Simulation summary

Formula; Space group; Case; Theory; Result
La2 O6 W1; P2₁2₁2₁; -; HSE06; calculated band gap 4.8 eV
B1 C1 Ti1 W1; Cmcm; (010) surface plane; r2SCAN; surface energy 1.8 J/m2
K6Ir2O9; Pmmn; -; r2SCANh; magnetic moment 0.0 μB/atom
I1 P2 Se1 Zr3; R3m; (0001) surface plane; r2SCAN+D4; surface energy 0.1 J/m2